Computed values

Formula & Symmetry & Theory & Remark & Formation energy [eV per atom] \\
\hline
W2V2CN3 & Cmmm & r2SCAN+rVV10 & - & -0.5 \\
tetragonal Zr4GaSi & I422 & WC & - & -0.7 \\
tetragonal Zr4Ag & I4/mmm & r2SCAN+SOC & - & 0.0 \\
monoclinic RbKLaYO4 & P2/m & DFT (LDA) & - & -3.0 \\
AuPd2Sn2Sb & R-3m & hybrid DFT (HSE06) & doubtful: it includes the strain energy of another functional's geometry & -0.3 \\
trigonal MgBe2P2 & P-3m1 & hybrid DFT (HSE06) & doubtful: it includes the strain energy of another functional's geometry & -0.6 \\
rhombohedral Zr2MnZn3 & R-3m & DFT (PBEsol) & - & -0.2 \\
hexagonal Ta3Ru2In3 & P-62m & PET-MAD-S 1.6 (machine-learned potential) & - & -0.1 \\
La6BiAsO12 & R-3 & DFT (PBEsol) & - & -2.9 \\
trigonal CaScAg2Pb2 & P-3m1 & hybrid DFT (HSE06) & - & -0.4 \\
cubic ordered Sr0.75Ba0.25O & Pm-3m & hybrid DFT (HSE06) & - & -2.7 \\
rhombohedral MgPb2Fe2S5 & R3m & PET-OMat-S (machine-learned potential) & - & -0.5 \\